compound	space group	system	theory	result	experimental value
TiW<sub>2</sub>Nb<sub>3</sub>C<sub>3</sub>	R3	-	LDA	DOS near E<sub>F</sub> (about ±0.2 eV) 0.428 states/eV per atom	-
ordered Hf<sub>0.5</sub>Ti<sub>0.5</sub>N	Pmmn	-	OFR2	DOS near E<sub>F</sub> (about ±0.2 eV) 0.365 states/eV per atom	-
Ca<sub>3</sub>Hg<sub>2</sub>P<sub>4</sub>	C2/m	at the lattice parameters of Ca<sub>3</sub>Zn<sub>2</sub>P<sub>4</sub>	r2SCAN+D3(BJ)-ATM	DOS near E<sub>F</sub> (about ±0.2 eV) 0.078 states/eV per atom	-
LaZnAs	P3m1	-	LDA	DOS near E<sub>F</sub> (about ±0.2 eV) 0.131 states/eV per atom	-
YScCuAg	F-43m	at the lattice parameters of YScAuAg	LDA (VWN)	DOS near E<sub>F</sub> (about ±0.2 eV) 0.717 states/eV per atom; Fermi-surface average of v<sub>F</sub> 4.254 10⁵ m/s	-
CrB-type HfAl	Cmcm	-	r²SCAN	DOS near E<sub>F</sub> (about ±0.2 eV) 0.517 states/eV per atom; Fermi-surface average of v<sub>F</sub> 5.293 10⁵ m/s	-
ordered TiS<sub>0.5</sub>Se<sub>1.5</sub>	Pm	-1.5% [100] uniaxial strain	BEEF-vdW	DOS near E<sub>F</sub> (about ±0.2 eV) 0.243 states/eV per atom; energy relative to the unstrained structure 0.401 meV atom⁻¹; uniaxial stress (+ tensile, − compressive) -0.232 GPa	-
Cu3Au-type MnPt<sub>3</sub>	-	biaxially strained by +1% in the (111) plane	HSE	DOS near E<sub>F</sub> (about ±0.2 eV) 0.469 states/eV per atom; near-E<sub>F</sub> spin polarization 19.09 %; largest local magnetic moment (spin contribution) 4.268 μB	unstrained MnPt3 (Cu3Au type, Pm-3m): ordered moment = 3.64 μB (for Mn, ordered state)
Hf<sub>2</sub>C	P-3m1	-	HSE	DOS near E<sub>F</sub> (about ±0.2 eV) 0.493 states/eV per atom; Fermi-surface average of v<sub>F</sub> 4.287 10⁵ m/s	-
VFeCoSn	F-43m	-	PBEsol+SOC	DOS near E<sub>F</sub> (about ±0.2 eV) 0.579 states/eV per atom; largest local magnetic moment (spin contribution) 1.004 μB; largest orbital moment magnitude on any atom 0.033 μB	-
Zr2Ni2Sn	Cmmm	+1.5% biaxial strain in the (010) plane	OFR2	DOS near E<sub>F</sub> (about ±0.2 eV) 0.652 states/eV per atom; energy relative to the unstrained structure 5.477 meV atom⁻¹; average of the two in-plane principal stresses (tension taken as positive) 3.337 GPa	-
Nb<sub>5</sub>Mo	Cmmm	-	optB86b-vdW	DOS near E<sub>F</sub> (about ±0.2 eV) 1.279 states/eV per atom	-